When Sr4LaBiSe4 (space group I4/m) is calculated with DFT (r2SCAN), the compression modulus is 44 GPa.

We ran DFT (r2SCAN) on CuAlSi2N4(230) (space group Pc) (remark: may be polar) and found that its surface energy per unit area is 2.28 J m⁻².

We ran DFT (r2SCAN) on Fe2RhPd (space group P4mm) (remark: the magnetic order is undecided) and found that its total magnetic moment per atom is 1.85 μ_B/atom.

We ran r2SCAN+U on La12Mo11O36 (space group P-1) and found that its mean atomic volume is 13.6 Å³ per atom.

When Cs2Yb6Au2SnSb3 (space group P4mm) is calculated with r2SCAN+rVV10, the ⟨γ⟩_Wulff is 0.38 J m⁻², the dominant facet family's share of the equilibrium crystal shape (ECS) area is 63 %, the flatness of the Wulff polyhedron is 3.88, the elongation of the equilibrium crystal habit is 1, the ECS sphericity is 0.69 and the formation energy of a 5 nm nanoparticle is -0.820 eV/atom.

We ran r2SCAN+U on Ni5Rh2O8 (space group Immm) and found that its mass per unit volume is 7.00 g/cc.

When ThCo (space group P63/mmc) is calculated with r2SCAN+rVV10, the total magnetic moment per atom is 0.00 μ_B/atom.

We ran DFT-LDA on Mo26Sb (space group Im-3m) and found that its compression modulus is 284 GPa.

When GaAlO3 (space group Pna21) is calculated with DFT (r2SCAN), the compression modulus is 210 GPa.

When Mg2TlSn2As5 (space group P-4) is calculated with r2SCAN+rVV10, the mass per unit volume is 5.15 g/cc, the E_hull (compound itself excluded from the hull) is 40 meV atom⁻¹ and the crystal binding energy relative to isolated atoms is 3.11 eV/atom.

We ran DFT (r2SCAN) on Si35C37 (space group P-4m2) and found that its G-modulus is 205 GPa and its Young's modulus is 475 GPa.

When Ni2CuZn4 (space group I4/mmm) is calculated with DFT (r2SCAN), the maximum local magnetic moment is 0.15 μB, the μ_0M is 0.04 T and the magnitude of the spin polarisation P at the Fermi energy is 4 %.

When Sr4Cu3ReO12 (space group I4/mmm) is calculated with r2SCAN+U, the formation energy is -1.94 eV/atom.

When V5O9 (space group P-1) is calculated with DFT (r2SCAN), the G-modulus is 68 GPa and the Young's modulus is 173 GPa.

When B9C2N9 (space group Cm) is calculated with hybrid DFT (HSE06), the calculated smallest valence-to-conduction band separation at the same k-point is 2.69 eV.

We ran Boltzmann equation in r2SCAN on GeWO4 (space group P21/c) (temperature: 300) and found that its average lattice thermal conductivity at 300 K from the Boltzmann transport equation with r2SCAN is 4.71 W/(m·K), its κ_lat along the lowest-conductivity axis (T = 300 K, BTE, r²SCAN) is 3.85 W/(m·K), its max/min LTC anisotropy at 300 K (DFT-r2SCAN + BTE) is 1.45, its average frequency-normalised phonon linewidth at 300 K (Boltzmann transport, r2SCAN) is 2.39 % and its wave-like tunneling fraction of the lattice thermal conductivity at 300 K from the Boltzmann transport equation with r2SCAN is 6.85 %.

We ran r2SCAN+U on BaPbCdF6 (space group P3m1) and found that its G-modulus is 20 GPa and its Young's modulus is 55 GPa.

When NiMnAl4O9 (space group Cc) is calculated with r2SCAN+U, the formation energy is -2.78 eV/atom.

When CaMg7B16 (space group P6/mmm) is calculated with DFT (r2SCAN), the G-modulus is 123 GPa and the Young's modulus is 289 GPa.

When a neutral N monovacancy (V_N) in Li17Zn15N16 (space group Cmm2) (N-rich) is calculated with DFT (r2SCAN), the formation enthalpy is 0.51 eV.

When WC-type RuB (face: (0 0 1)) is calculated with a learned potential, on slabs that it relaxed and DFT didn't, the area-weighted surface energy of the Wulff shape (MLIP-relaxed slabs, no DFT relaxation) is 3.54 J m⁻², the Wulff area fraction of the main facet family from slabs relaxed with a machine-learning potential but not with DFT is 23 %, the Wulff shape flatness (MLIP-relaxed slabs, no DFT relaxation) is 1, the Wulff shape elongation (MLIP-relaxed slabs, no DFT relaxation) is 1.14, the ECS sphericity from MLFF-relaxed slabs without DFT relaxation is 0.97 and the area fraction of {001} facets in the Wulff shape (MLIP-relaxed slabs, no DFT relaxation) is 0.00 %.

We ran r2SCAN+rVV10 on In2WO4 (space group C2) and found that its total magnetic moment per atom is 0.00 μ_B/atom.

We ran r2SCAN+rVV10 on chalcopyrite Ga2SbAs(110) and found that its IP is 4.93 eV.

We ran DFT (r2SCAN) on GeNb6O16 (space group C2/c) and found that its mean atomic volume is 12.3 Å³ per atom.